DFT results

HSE06 predicts that a titanium interstitial defect in c-elemental silicon (charge +1, spin 3/2, about Td symmetry, nucleus: Si with 4 Si at 2.36 Å, 8.06 Å from the atom with the most spin, mean of 24 alike) has a N↑ − N↓ in the atom's Voronoi cell of 0.002 electrons.